Calculated properties

Compound	Space group	System	Functional	Remark	Result
tetragonal Y$_2$RhZn	No. 123	-	PBE	-	formation energy -0.60 eV per atom
tetragonal ZnO (zinc oxide)	No. 129	-	r2SCAN	doubtful	electronic DOS in a window of about ±0.2 eV centered on the Fermi energy 0.022 states/eV per atom
FeCoPtNi	Pmmm	-1.5% uniaxial strain along [010], other dimensions held	PBEsol	-	calculated energy gap 0.00 eV
orthorhombic MnZn$_3$	No. 65	-	PBEsol	not the ground state	net magnetization 0.66 Bohr magnetons per atom